{"compound": "ZnIn2Se2S2", "space_group": "P1, triclinic", "method": "r²SCAN+rVV10", "V/N [A^3/atom]": 25.2}
{"compound": "Ba3Bi", "space_group": "P21/m", "method": "r²SCAN+rVV10", "N(EF) [per eV per atom]": 0.32}
{"compound": "PuCBr", "space_group": "C2/m, monoclinic", "method": "r²SCAN+rVV10", "average volume of plutonium atoms by Bader partitioning [Å3]": 19.3, "average volume of carbon atoms by Bader partitioning [Å3]": 12.3, "average volume of bromine atoms by Bader partitioning [Å3]": 33.5}
{"compound": "Pd2SnGe", "space_group": "P21/c", "method": "r²SCAN", "average volume of palladium atoms by Bader partitioning [Å3]": 18.1, "average volume of tin atoms by Bader partitioning [Å3]": 19.2, "average volume of germanium atoms by Bader partitioning [Å3]": 15.7}
{"compound": "MnTeO4", "space_group": "Cmmm, orthorhombic", "method": "HSE", "computed band gap [eV]": 0.00}
{"compound": "Zr5Ti7O24", "space_group": "P2, monoclinic", "method": "r²SCAN", "mass density [g/cm3]": 4.95}
{"compound": "Ca3Cu7Si4", "space_group": "C2/m", "method": "r²SCAN", "N(EF) [per eV per atom]": 0.29}
{"compound": "Sc2FeRuRh4B2", "space_group": "P4/mbm, tetragonal", "method": "r²SCAN", "principal EFG component Vzz at the B site [×10²¹ V/m²]": 0.10, "EFG asymmetry parameter η at the B site": 0.26, "absolute value of the nuclear quadrupole coupling constant of boron [MHz]": 0.095, "highest B NQR frequency [MHz]": 0.048}
{"compound": "Ba3RuN3", "space_group": "P6_3/m, hexagonal", "method": "r²SCAN", "absolute value of the nuclear quadrupole coupling constant of ruthenium [MHz]": 31.0, "highest Ru NQR frequency [MHz]": 9.29, "principal EFG component Vzz at the N site [×10²¹ V/m²]": 0.42, "EFG asymmetry parameter η at the N site": 0.32, "absolute value of the nuclear quadrupole coupling constant of nitrogen [MHz]": 0.207, "highest N NQR frequency [MHz]": 0.172}
{"compound": "La4Zn3O9", "space_group": "Pnma, orthorhombic", "method": "r²SCAN shifted to the HSE06 gap", "refractive index n along [100] at λ = 589 nm": 2.05, "RI at 589 nm (along b)": 2.12, "n (E ∥ c, λ = 589 nm)": 2.09}
{"compound": "Ni9Cu2Ga", "space_group": "P4/mmm, tetragonal", "method": "r²SCAN", "mean net atomic charge of Ni from Bader analysis [e]": -0.06, "mean net atomic charge of Cu from Bader analysis [e]": 0.05, "mean net atomic charge of Ga from Bader analysis [e]": 0.45}
{"compound": "Rb2TiTeSe2", "space_group": "C2/m, monoclinic", "method": "r²SCAN+rVV10", "mean net atomic charge of Rb from Bader analysis [e]": 0.81, "mean net atomic charge of Ti from Bader analysis [e]": 1.62, "mean net atomic charge of Te from Bader analysis [e]": -1.04, "mean net atomic charge of Se from Bader analysis [e]": -1.10}
{"compound": "Y2RuIrGa", "space_group": "Imm2, orthorhombic", "method": "r²SCAN", "V/N [A^3/atom]": 20.0}
{"compound": "Mn4AuGaN2", "space_group": "P-6m2, hexagonal", "method": "r²SCAN", "net magnetization [μB per atom]": 0.00}
{"compound": "antiperovskite Ce3AlN", "method": "r²SCAN", "lightness (L*)": 79, "CIELAB a*": -1, "color parameter b*": 15, "chroma C*": 15}
{"compound": "Mg4SnBi", "space_group": "C2/c, monoclinic", "method": "r²SCAN", "occupation n_6p per Bi atom": 4.7, "DOS-weighted average of E − EF over occupied Bi 6p states [eV]": -3.15}
{"compound": "cesium hexafluoroosmate(IV)", "space_group": "I4/mmm, tetragonal", "method": "r²SCAN", "valence-band hole effective mass within the ab plane [m0]": 31}
{"compound": "NbVO4", "space_group": "I4_1md, tetragonal", "method": "r²SCAN+U", "depth of the other spin channel's band edge below the valence band maximum [eV]": 1.47, "spin splitting between the conduction band edges [eV]": 0.45}
{"compound": "Y2NiIrIn4", "space_group": "Amm2, orthorhombic", "method": "r²SCAN", "mean net atomic charge of Y from Bader analysis [e]": 1.66, "mean net atomic charge of Ni from Bader analysis [e]": -0.94, "mean net atomic charge of Ir from Bader analysis [e]": -1.75, "mean net atomic charge of In from Bader analysis [e]": -0.16}
{"compound": "RuRh2IrGa4", "space_group": "R-3m", "method": "r²SCAN", "occupation n_4d per Ru atom": 7.6, "DOS-weighted average of E − EF over occupied Ru 4d states [eV]": -2.46, "occupation n_4d per Rh atom": 8.4, "DOS-weighted average of E − EF over occupied Rh 4d states [eV]": -3.08, "occupation n_5d per Ir atom": 8.1, "DOS-weighted average of E − EF over occupied Ir 5d states [eV]": -3.29}
{"compound": "LaAgTe2", "space_group": "P2_1/c, monoclinic", "method": "r²SCAN+rVV10", "mean net atomic charge of Ag from Bader analysis [e]": 0.06, "mean net atomic charge of La from Bader analysis [e]": 1.73, "mean net atomic charge of Te from Bader analysis [e]": -0.90}
{"compound": "Sc2Zr3", "space_group": "R-3m, rhombohedral", "method": "r²SCAN", "mean net atomic charge of Sc from Bader analysis [e]": 0.89, "mean net atomic charge of Zr from Bader analysis [e]": -0.60}
{"compound": "Rh2PdSn", "space_group": "I4/mmm, tetragonal", "method": "r²SCAN", "lightness (L*)": 83, "CIELAB a*": 0.00, "color parameter b*": 8, "chroma C*": 8}
{"compound": "Rb2K3PuO6", "space_group": "C2/m, monoclinic", "method": "r²SCAN+U", "mean net atomic charge of Rb from Bader analysis [e]": 0.83, "mean net atomic charge of K from Bader analysis [e]": 0.84, "mean net atomic charge of Pu from Bader analysis [e]": 2.69, "mean net atomic charge of O from Bader analysis [e]": -1.14}